DFT results

At the r²SCAN level, NbMo₈ [I4/mmm, no. 139] shows a shortest Mo–Mo bond length of 2.69 angstrom and a minimum Nb–Mo interatomic distance of 2.77 angstrom. At the r²SCAN level, VCoRh [Cm, no. 8] shows a shortest Co–Co bond length of 2.49 angstrom, a minimum V–Co interatomic distance of 2.51 angstrom, a minimum V–Rh interatomic distance of 2.52 angstrom and a minimum Co–Rh interatomic distance of 2.54 angstrom. According to r²SCAN, NaIn₅S₈ [F4̄3m, no. 216] has a minimum In–S interatomic distance of 2.54 angstrom and a minimum Na–S interatomic distance of 2.56 angstrom. According to r²SCAN, SrVO₂(SeO₃)F [Pbca, no. 61] has a minimum V–O interatomic distance of 1.62 angstrom, a minimum Se–O interatomic distance of 1.66 angstrom, a minimum V–F interatomic distance of 2.04 angstrom and a minimum Sr–F interatomic distance of 2.46 angstrom. At the r²SCAN+U level, Al₂PuCmO₆ [Cm, no. 8] shows a minimum Al–O interatomic distance of 1.89 angstrom, a nearest-neighbour distance d(Cm–O) of 2.39 angstrom and a minimum Pu–O interatomic distance of 2.40 angstrom. According to r²SCAN, HfPd₅Si [P4/mmm, no. 123] has a minimum Pd–Si interatomic distance of 2.46 angstrom and a minimum Hf–Pd interatomic distance of 2.81 angstrom. According to r²SCAN, SrMgIrGe₂ [I4̄m2, no. 119] has a minimum Ir–Ge interatomic distance of 2.58 angstrom, a minimum Mg–Ge interatomic distance of 2.58 angstrom and a minimum Sr–Ge interatomic distance of 3.28 angstrom. According to r²SCAN, TiCoRuAl [F4̄3m, no. 216] has a minimum Co–Al interatomic distance of 2.56 angstrom, a minimum Ti–Co interatomic distance of 2.56 angstrom and a minimum Ti–Ru interatomic distance of 2.56 angstrom. At the r²SCAN level, Bi₄(BO₃)₄(O₂) [P1̄, no. 2] shows a shortest O–O bond length of 1.20 angstrom, a minimum B–O interatomic distance of 1.36 angstrom and a minimum Bi–O interatomic distance of 2.12 angstrom. At the r²SCAN level, Mo₃NiB₃ [Cmcm, no. 63] shows a shortest B–B bond length of 1.86 angstrom, a minimum Ni–B interatomic distance of 2.08 angstrom and a minimum Mo–B interatomic distance of 2.30 angstrom. According to r²SCAN, LaNiIrGa₂ [I4̄m2, no. 119] has a minimum Ir–Ga interatomic distance of 2.44 angstrom, a minimum Ni–Ga interatomic distance of 2.44 angstrom and a minimum La–Ga interatomic distance of 3.24 angstrom. According to r²SCAN, Mg4Zn2Ga5 [P2/m] has a shortest Zn–Zn bond length of 2.52 angstrom, a minimum Zn–Ga interatomic distance of 2.60 angstrom, a shortest Ga–Ga bond length of 2.72 angstrom and a minimum Mg–Zn interatomic distance of 2.87 angstrom. According to r²SCAN, Hf₃Ru₂Pd [P4/mmm, no. 123] has a minimum Hf–Ru interatomic distance of 2.79 angstrom and a minimum Hf–Pd interatomic distance of 2.88 angstrom. According to r²SCAN+rVV10, RbLiNpSe₃ [P2₁/m, no. 11] has a minimum Li–Se interatomic distance of 2.53 angstrom, a minimum Np–Se interatomic distance of 2.74 angstrom and a minimum Rb–Se interatomic distance of 3.50 angstrom. At the r²SCAN level, Li3AgNp2S6 [C2/m] shows a minimum Li–S interatomic distance of 2.51 angstrom, a minimum Np–S interatomic distance of 2.55 angstrom and a minimum Ag–S interatomic distance of 2.75 angstrom. According to r²SCAN+U, Ba₆ZnCo₅Si₆O₂₄ [P1, no. 1] has a minimum Si–O interatomic distance of 1.63 angstrom, a minimum Zn–O interatomic distance of 1.94 angstrom, a minimum Co–O interatomic distance of 1.96 angstrom and a minimum Ba–O interatomic distance of 2.69 angstrom. At the r²SCAN level, Ni [P63/mmc] shows a shortest Ni–Ni bond length of 2.46 angstrom. According to r²SCAN, Rb₃Sr₂CeO₆ [C2/m, no. 12] has a minimum Ce–O interatomic distance of 2.26 angstrom, a minimum Sr–O interatomic distance of 2.54 angstrom and a minimum Rb–O interatomic distance of 2.87 angstrom. At the r²SCAN+U level, AuCr₃O₈ [C2/m, no. 12] shows a minimum Cr–O interatomic distance of 1.63 angstrom and a minimum Au–O interatomic distance of 1.97 angstrom. At the r²SCAN+rVV10 level, C17H13F4NOS [P-1] shows a minimum C–H interatomic distance of 1.08 angstrom, a minimum C–O interatomic distance of 1.23 angstrom, a minimum C–F interatomic distance of 1.34 angstrom, a minimum C–N interatomic distance of 1.37 angstrom, a shortest C–C bond length of 1.38 angstrom and a minimum C–S interatomic distance of 1.77 angstrom. According to r²SCAN+rVV10, C₁₀H₂₃N₂O₂PS₂ [P1̄, no. 2] has a minimum H–N interatomic distance of 1.01 angstrom, a minimum C–H interatomic distance of 1.09 angstrom, a minimum C–N interatomic distance of 1.33 angstrom, a minimum C–O interatomic distance of 1.47 angstrom, a minimum P–O interatomic distance of 1.58 angstrom and a minimum C–S interatomic distance of 1.69 angstrom. At the r²SCAN level, SrLa₂Ga₂ [P4/mbm, no. 127] shows a shortest Ga–Ga bond length of 2.65 angstrom, a minimum La–Ga interatomic distance of 3.28 angstrom and a minimum Sr–Ga interatomic distance of 3.33 angstrom. At the r²SCAN+rVV10 level, C₁₅H₁₁ClO [P1̄, no. 2] shows a minimum C–H interatomic distance of 1.08 angstrom, a minimum C–O interatomic distance of 1.23 angstrom, a shortest C–C bond length of 1.35 angstrom and a minimum C–Cl interatomic distance of 1.74 angstrom. At the r²SCAN level, Ni3InSn2 [P6/mmm] shows a minimum Ni–Sn interatomic distance of 2.61 angstrom and a minimum Ni–In interatomic distance of 2.64 angstrom. At the r²SCAN level, Ti₂Pt₂Zn [P4/mbm, no. 127] shows a minimum Ti–Pt interatomic distance of 2.56 angstrom and a minimum Pt–Zn interatomic distance of 2.84 angstrom. At the r²SCAN+rVV10 level, Rb₃UPu₂S₆ [C2/m, no. 12] shows a minimum U–S interatomic distance of 2.80 angstrom, a minimum Pu–S interatomic distance of 2.83 angstrom and a minimum Rb–S interatomic distance of 3.32 angstrom. According to r²SCAN, Mg₄RhPdSi₂ [P6̄m2, no. 187] has a minimum Pd–Si interatomic distance of 2.44 angstrom, a minimum Rh–Si interatomic distance of 2.44 angstrom, a shortest Mg–Mg bond length of 2.80 angstrom and a minimum Mg–Si interatomic distance of 2.81 angstrom. At the r²SCAN level, Ca₃Zn₃Te₂O₁₂ garnet shows a minimum Te–O interatomic distance of 1.93 angstrom, a minimum Zn–O interatomic distance of 1.93 angstrom and a minimum Ca–O interatomic distance of 2.42 angstrom. At the r²SCAN level, LiCdRuF₆ [P3̄1c, no. 163] shows a minimum Ru–F interatomic distance of 2.00 angstrom, a minimum Li–F interatomic distance of 2.02 angstrom and a minimum Cd–F interatomic distance of 2.24 angstrom. According to r²SCAN+rVV10, C14H4Cl2N2O6 [P21/c] has a minimum C–H interatomic distance of 1.08 angstrom, a minimum O–N interatomic distance of 1.21 angstrom, a minimum C–O interatomic distance of 1.22 angstrom, a shortest C–C bond length of 1.38 angstrom and a minimum C–Cl interatomic distance of 1.72 angstrom. According to r²SCAN+U, Ba₂CrO₄ [P2₁/c, no. 14] has a minimum Cr–O interatomic distance of 1.75 angstrom and a minimum Ba–O interatomic distance of 2.58 angstrom. According to r²SCAN, Na₆U₂Mo₄O₂₁ [P1̄, no. 2] has a minimum Mo–O interatomic distance of 1.72 angstrom, a minimum U–O interatomic distance of 1.84 angstrom and a minimum Na–O interatomic distance of 2.28 angstrom.